Computed values

HSE06 run on Nb4Pt5Ge5 in I-4 finished: calculated energy band gap = 1.40 eV
HSE06 run on Ba2HgCdPb2 in P3m1 finished: calculated energy band gap = 0.00 eV
HSE06 run on Sn3Sb4 in P-43m finished: calculated energy band gap = 0.33 eV
HSE06 run on In2SiF6 in P-3m1 finished: calculated energy band gap = 4.82 eV
HSE06 run on KSnVSe4 in Pm finished: calculated energy band gap = 1.19 eV
HSE06 run on TlCu2BrCl2 in P21/m finished: calculated energy band gap = 3.23 eV
r2SCAN run on Ag5Au5Al2 in C2/m finished: calculated energy band gap = 0.00 eV
HSE06 run on C17H11LaO11 in P-1 finished: calculated energy band gap = 4.08 eV
HSE06 run on C17H16AgClN2 in P-1 finished: calculated energy band gap = 4.52 eV
r2SCAN+rVV10 run on C4H18N2O9P2 in P-1 finished: calculated energy band gap = 6.09 eV
GW (G0W0 from r2SCAN) run on Ag2HgGeTe3S in Cm finished: calculated energy band gap = 0.71 eV
HSE06 run on CaV3O8 in C2/m finished: calculated energy band gap = 2.42 eV
r2SCAN run on RbCoZnH6 in P312 finished: calculated energy band gap = 2.13 eV
r2SCAN run on Co3Al9Si in P6_3/mmc finished: calculated energy band gap = 0.00 eV
HSE06 run on FeGaCl5 in C2/c finished: calculated energy band gap = 4.00 eV
r2SCAN+rVV10 run on Li3Sr2YbBiSb2 in Amm2 finished: calculated energy band gap = 0.06 eV
HSE06 run on ZnPdF6 in R-3 finished: calculated energy band gap = 3.87 eV
HSE06 run on CsRb2BAs2 in C2/c finished: calculated energy band gap = 2.13 eV
r2SCAN run on SmZn2Al2 in I4/mmm (remark: 4f levels left out) finished: calculated energy band gap = 0.00 eV
r2SCAN run on Ag3ZnGa2 in Pmmn finished: calculated energy band gap = 0.00 eV
HSE06 run on MoNCl3 in P-1 finished: calculated energy band gap = 2.69 eV
r2SCAN run on TiPd5Pt6 in Immm finished: calculated energy band gap = 0.00 eV
r2SCAN run on Sc2Ti4Zn3N3 in C2/c finished: calculated energy band gap = 0.00 eV
r2SCAN+rVV10 run on C24H26N4S2 in P-1 finished: calculated energy band gap = 2.04 eV